Simulation summary

AgTaO3 (R-3c)
functional: r²SCAN
DOS effective mass of electrons mde: 1.81 mₑ
lightest principal electron mass: 0.47 mₑ
m*e along the heaviest axis: 0.52 mₑ
interband spacing to the next-higher band at the electron band edge: 2.00 eV
hole DOS mass: 8.05 mₑ
hole effective mass in the lightest direction: 2.33 mₑ

Ba2Mg (I4/mmm)
functional: r²SCAN
E_form: -0.04 eV atom⁻¹

HoVO4 (I41/a)
functional: r²SCAN
optical permittivity ε_opt: 4.66
wavenumber of the softest optical phonon: 117 cm⁻¹
wavenumber of the highest vibrational mode at the Brillouin zone center with TO–LO splitting: 920 cm⁻¹
negative-permittivity bandwidth in the 770–1250 cm⁻¹ range: 109 cm⁻¹

L12 lanthanum tristannide
functional: r²SCAN
electrical resistivity at 300 K: 26.6 μΩ-cm
expt.: resistivity 19.5 μΩ cm (AuCu3 type, single crystal, 300 K, four-probe dc)

Ra2ZnF6 (Fm-3m)
functional: HSE
optical permittivity ε_opt: 2.43
lowest zone-centre optical mode frequency: -58 cm⁻¹
wavenumber of the highest vibrational mode at the Brillouin zone center with TO–LO splitting: 454 cm⁻¹

PbGe2Se3 (Cc)
functional: r²SCAN+rVV10
E_form: -0.35 eV atom⁻¹

Zr3B4 (Immm)
functional: r²SCAN
volume: 12.1 Å3/atom

CaEr2Hg6 (P6/mmm)
functional: a learned potential, Reuss's bound at 300 K, on a structure that the potential relaxed and DFT didn't
Reuss bulk modulus at room temperature from a machine-learning interatomic potential: 61.6 GPa

L12 NbRu3
functional: r²SCAN
E_form: -0.15 eV atom⁻¹

SrCaTl4In2 (I4/mmm)
functional: r²SCAN
solar absorptance of a flat surface: 16 %
quasi-static Q_LSPR (−ε1/ε2) at 532 nm: 2.29
R(532 nm): 83 %
visible light transmittance of a film 10 nm thick: 32 %
variation of reflectance R with polarisation at 532 nm: 1 points

C5H4 (C2/m)
functional: r²SCAN+rVV10
E_form: -0.07 eV atom⁻¹

Na2BaP2 (I4/mmm)
functional: r²SCAN
lightest principal electron mass: 0.40 mₑ
m*e along the heaviest axis: 0.64 mₑ
DOS effective mass of electrons mde: 0.44 mₑ
interband spacing to the next-higher band at the electron band edge: 0.35 eV
minimum energy separation to the next conduction band for states near the CBM: 0.27 eV
magnitude of the exchange splitting of the conduction band edge: 0.00 eV